Formula & Space group & Method & Result \\
\hline
Ca2MnPtO6 & C2/m & r2SCAN+U & K/G 4.04; longitudinal sound velocity 6.16 km s⁻¹; v$_{t}$ 2.66 km s⁻¹; average acoustic velocity 3.00 km s⁻¹; T$_{Debye}$ 401 K; minimal lattice thermal conductivity (k$_{min}$) 1.3 W/m·K \\
orthorhombic platinum indium germanide (Pt$_{2}$InGe) & Pmmn, no. 59 & r2SCAN & first-neighbor distance r(Pt–Ge) 2.54 angstrom; first-neighbor distance r(Pt–In) 2.79 angstrom \\